First-principles data

formula  space group  functional  result
FeCrTe$_5$  P2$_1$/c  r²SCAN+rVV10  E$_{form}$ -0.2 eV/atom
HfMnAl  Imma  r2SCAN meta-GGA  E$_{form}$ -0.4 eV/atom
Ni2CuC2  P-3m1  r2SCAN meta-GGA  E$_{form}$ 0.0 eV/atom
Na2NiScO4  P-1  r2SCAN meta-GGA  V/N 11 Å^3/atom
La$_8$MgCo$_6$  R$\bar{3}$  r2SCAN meta-GGA  E$_{form}$ 0.0 eV/atom
Ba$_3$MnTa$_2$O$_9$ (barium manganese tantalate)  P$\bar{3}$m1  r²SCAN+U  G 80 GPa; E-modulus 203 GPa
LaBN2  P-1  r²SCAN+rVV10  crystal density 5.85 g cm⁻³; energy above the lowest-energy combination of other phases -13 meV per atom; cohesive energy of the solid 6.65 eV/atom
CrNbO$_4$ (chromium niobate)  I4$_1$md  r²SCAN+U  E$_{form}$ -2.7 eV/atom
K$_2$Mn$_7$Fe$_4$O$_{20}$(OH)$_2$  P1  r²SCAN+U  E$_{form}$ -1.8 eV/atom
ZrAu2Al2  P-3m1  r2SCAN meta-GGA  E$_{form}$ -0.5 eV/atom
MoH$_2$F$_8$  Cmc2$_1$  HSE06 hybrid DFT  calculated band-gap energy 5.4 eV
Mn$_3$Ir  I4/mmm  r2SCAN meta-GGA  E$_{form}$ -0.4 eV/atom